Simulation summary

MgLa2Y in I-4m2 | OFR2 | computed band-gap energy: 0.00 eV
hexagonal In3AgAu3Pd2 in P-62m, neutral silver on the indium site (Ag_{In}), 27-atom supercell, referenced to the pure elements | r2SCAN+rVV10 | E_form: 0.24 eV
tetragonal BaLiOH in P4/nmm, neutral missing oxygen atom (V_{O}), 32-atom supercell, referenced to the pure elements | r2SCAN | E_form: 6.77 eV
SrBiO3 in C2/c, Te substituting for Bi (site 2 of 2), 1 in 8 | HSE06 | computed largest energy gap near the Fermi level: 1.252 eV | computed electronic gap between occupied and empty levels: 0.000 eV
tetragonal RhLa8Ge5 in I-4, neutral nitrogen interstitial (N_{i}), 28-atom host supercell | LDA | electronic density of states near the Fermi level (within about 0.4 eV): 0.610 states/eV per atom
Sc6Ru5Sn in Immm | r2SCAN | atomic volume: 17.2 Å³/atom
trigonal CaBaLi2P2 in P-3m1, substitutional strontium on the barium site (Sr_{Ba}), 1-in-4 replacement | vdW-DF3-opt1 | substitution energy: -0.06 eV
(10-10)-oriented hexagonal Al3Ni2IrY3 surface in P-62m, 12.1 Å thick film | HSE06 (remark: doubtful: it includes the strain energy of another functional's geometry) | E_surf: 1.50 J/m^2
anti-Ruddlesden–Popper Bi2Ca4O, substitutional selenium on the bismuth site (Se_{Bi}), 1-in-10 replacement | r2SCAN+SOC | substitution energy: -0.66 eV
orthorhombic In2RuMg in Cmcm | LDA (remark: doubtful: it includes the strain energy of another functional's geometry) | formation energy: -0.06 eV per atom
monoclinic Ag2Sb2SeS5 in Cm | PET-OMat-S (machine-learned potential) | VRH shear modulus G: 10.53 GPa | modulus of elasticity (Hill average): 28.29 GPa | highest zone-center phonon frequency of the computed cell: 387.0 cm^-1 | energy of mixing ΔE_mix (reference states: AgSbSe3 and AgSbS3, both in space group C2/m): 4.433 meV/atom | Hill-averaged Poisson ratio: 0.344 | aggregate compressional wave velocity VP: 3.120 km s⁻¹
AgAu5Sc6, thin film exposing the (010) face, parent-cubic {110} orientation, with a thickness of about 7 Å | r2SCAN | work function Φ: 3.62 eV
trigonal Sn3TaS7Se in P3m1, neutral selenium on the tin site (Se_{Sn}) (site 3 of 3), 36-atom supercell, referenced to the pure elements | r2SCAN+D3(BJ)-ATM | E_form: 2.56 eV
SrRh2Al2 in P4/nmm, (100) surface, 6.5 Å film | PBEsol | E_surf: 1.40 J/m^2
(10-10)-oriented rhombohedral ScYN2 surface in R-3m, 3.8 Å thick film | r2SCAN+SOC (remark: doubtful: it includes the strain energy of another functional's geometry) | E_surf: 2.00 J/m^2
Ti2Si3 in P63/mmc, neutral Si vacancy (7-fold site), 40-atom cell, Si-rich | r2SCAN+rVV10 | E_form: 2.31 eV